* SiO2 (amorphous, surface OH: 4.1 nm⁻²), band of the C-C stretch of CH2 bonded to C and N (mixed with the Si-O stretch of OH bonded to Si; one mode per cell) at the reacting site after the step O-H* + SiMe3(NC4H8) → O-SiMe2(NC4H8)* + CH4, 1.5 nm² per periodic cell: rev-vdW-DF2 (remark: such values missed their lab check in r2SCAN+rVV10; one small patch, and a learned potential made the glass; the product may have lower forms) harmonic normal-mode frequency 910 cm⁻¹
* GaAs, N in an interstitial position (N(i)), charge +1, Cs symmetry, local vibrational mode: the highest of 3, mainly a stretch of Ga-N: RPBE at r2SCAN's lattice (remark: the structure may be metastable in r2SCAN) ω_harm (64-site cell, 1 k-point) 638 cm⁻¹
* amorphous InGaZnO4 with 6.9 OH per nm², band of the antisymmetric deformation of CH3 bonded to Al (4 modes per cell) at the reacting site before the step O-H* + O-AlMe2* → (O)2AlMe* + CH4 (earlier: AlMe3 monomer binds at O-H and loses Me as CH4), 1.2 nm² cell: rev-vdW-DF2 (remark: such values missed their lab check in r2SCAN+rVV10; one small patch, and a learned potential made the glass) harmonic band position averaged over modes with intensities as weights 1412 cm⁻¹
* aminated monoclinic HfO2(001), with 3.8 bridging NH2 and 3.8 bridging OH per nm², loss peak (mostly the symmetric N-H stretch of NH2 bonded to two Hf) in the infrared difference spectrum (after less before, reacting groups only, field normal to the surface, 20 cm-1 line width) of the step N-H* + MoO2Cl2 → N-MoO2Cl* + HCl, 1.1 nm² cell: r2SCAN+rVV10 (remark: such values missed their lab check in r2SCAN+rVV10; the product may have lower forms) harmonic normal-mode frequency 3474 cm⁻¹
* GaP, O–Mg complex (OP–MgGa), charge -2, Cs symmetry, local vibrational mode: the 3rd highest of 4, mostly of atoms other than the defect's O and Mg, in a phonon gap: DFT-r2SCAN (remark: its lab check passed, but had no case like this; less sure, as it changed much with one k-point) mode frequency (harmonic) 317 cm⁻¹, harmonic vibrational wavenumber after ²⁴Mg → ²⁶Mg substitution of the defect Mg atom 316 cm⁻¹
* GaN, F–Si complex (F(i)–Si(Ga)), charge 0, Cs symmetry, local vibrational mode: the highest of 10 found about its light atoms: HSE06 at r2SCAN's lattice (remark: further local modes may be missing) mode frequency (harmonic) 846 cm⁻¹
* hydroxylated h-La2O3(0001) (10.0 OH nm⁻²), band of the bend of OH bonded to three La (mixed with the bend of OH bonded to Hf and two La; the 3rd highest in wavenumber of 4 such; 6 modes per cell) at the reacting site before the step O-H* + O-HfCl3* → (O)2HfCl2* + HCl (earlier: HfCl4 binds at O-H and loses Cl as HCl), 1.2 nm² per periodic cell: rev-vdW-DF2 (remark: such values missed their lab check in r2SCAN+rVV10; one of several forms of this termination) harmonic band position averaged over modes with intensities as weights 501 cm⁻¹
* adsorbate-free Mo(110), band of the O-H stretch of OH bonded to three Mo (one mode per cell) at the reacting site after the step H2O → OH* + H* (H2O dissociates at a bond to H), 1.1 nm² per periodic cell: r2SCAN+rVV10 (remark: such values missed their lab check in r2SCAN+rVV10; the product may have lower forms) harmonic normal-mode frequency 3746 cm⁻¹, anharmonic vibrational frequency in the Morse approximation 3545 cm⁻¹, ν̃_harm with H replaced by ²H 2728 cm⁻¹
* hydroxylated α-Al2O3(0001), with 15.3 bridging OH per nm², band of the Al-O stretch of OH bonded to two Al (3 modes per cell) at the reacting site after the step O-H* + HfBr4 → O-HfBr3* + HBr, 1.4 nm² cell: DFT-PBEsol (remark: such values missed their lab check in r2SCAN+rVV10; the product may have lower forms; less sure, as it couples to atoms that were held) harmonic band position averaged over modes with intensities as weights 683 cm⁻¹
* hydroxylated MgO(111) surface (13.1 bridging OH/nm²), band of the bend of OH bonded to three Mg (the 2nd highest in wavenumber of 4 such; one mode per cell) at the reacting site after the step O-H* + Hf(NMe2)4 → O-Hf(NMe2)3* + HNMe2, 0.9 nm² per periodic cell: DFT-PBEsol (remark: such values missed their lab check in r2SCAN+rVV10; the product may have lower forms) harmonic normal-mode frequency 892 cm⁻¹
* W(110) with 0.5 ML O in threefold hollows, (2×1), band of the torsion of CH3 bonded to N (mixed with the W-N stretch of N bonded to two C and two W; one mode per cell) at the reacting site after the step SiMe3(NMe2) → SiMe3* + NMe2*, 1.1 nm² per periodic cell: rev-vdW-DF2 (remark: such values missed their lab check in r2SCAN+rVV10; the product may have lower forms; less sure, as it couples to atoms that were held) harmonic normal-mode frequency 333 cm⁻¹
* bare Si(001)-2×1, gain peak (mostly the Si-H stretch of SiH3 bonded to Si; the 3rd highest in wavenumber of 3 such) in the infrared difference spectrum (after less before, reacting groups only, field normal to the surface, 20 cm-1 line width) of the step Si2H6(g) → Si2H5* + H* (at neighbouring atoms of two dimers in one row (bare Si and bare Ge)), 2.4 nm² per periodic cell: r2SCAN+rVV10 (remark: the product may have lower forms) harmonic normal-mode frequency 2169 cm⁻¹
* bare Ru(0001), band of the Si-C stretch of CH3 bonded to Si (one mode per cell) at the reacting site after the step SiHMe3 → SiMe3* + H*, 1.0 nm² cell: r2SCAN+rVV10 (remark: such values missed their lab check in r2SCAN+rVV10; the product may have lower forms) harmonic normal-mode frequency 666 cm⁻¹
* HfZrO4 [Pc], N on O's site next to Y on Zr's site, polar orthorhombic phase, Hf and Zr in alternate (001) planes, charge 0, at a 3-fold site of O, C1 symmetry, local vibrational mode: the only one: DFT-r2SCAN (remark: its lab check passed, but had no case like this; may lie within the host's longitudinal optical band) mode frequency (harmonic) 810 cm⁻¹, harmonic vibrational frequency with the defect's ¹⁴N replaced by ¹⁵N 795 cm⁻¹, harmonic frequency ω with an O atom 1.55 Å away from the defect's N labeled as ¹⁸O instead of ¹⁶O 799 cm⁻¹
* 4H-SiC [P63mc], Be on C's site, 4H polytype, charge -1, C1 but nearly C3v symmetry, local vibrational mode: the only one, in a phonon gap: PBEsol at r2SCAN's lattice (remark: its lab check passed, but had no case like this) mode frequency (harmonic) 646 cm⁻¹
* Ge(111), with one H on each top Ge atom, band of the symmetric N-C stretch of CH3 bonded to N (3 modes per cell) at the reacting site after the step Ge-H* + Hf(NMe2)4 → Ge-Hf(NMe2)3* + HNMe2, 1.2 nm² cell: r2SCAN+rVV10 (remark: the product may have lower forms) harmonic band position averaged over modes with intensities as weights 967 cm⁻¹, ν̃_harm with H replaced by ²H 839 cm⁻¹